DFT results

compound; symmetry; system; theory; result
C₃GePb₃Sn; #6; -2% biaxial strain parallel to (100); PBEsol; "longest center-to-vertex distance in the Pb coordination polyhedron 2.578 Å; strain perpendicular to the (100) plane 1.399 %"
Sn2PbSi5; Cmm2; -2% biaxial strain in the (001) plane; r2SCAN; "longest center-to-vertex distance in the Pb coordination polyhedron 2.758 Å; strain perpendicular to the (001) plane 1.619 %"